vacancy-ordered double perovskite Br6Rb2Se [No. 225], +2.4% [111] uniaxial strain by LAK -> hole effective mass (harmonic mean over directions) 1.905 mₑ
CGe5PbSi4Sn [No. 146] by r2SCAN meta-GGA -> ΔHf 0.3 eV/atom
ordered Hf0.25Zr0.25Ti0.5O2 [No. 89] by DFT (PBEsol) -> volume 10 Å³ per atom
ordered NbW0.8Mo0.2 [No. 123] by SevenNet-l3i5 (machine-learned potential) -> ΔHf -0.1 eV/atom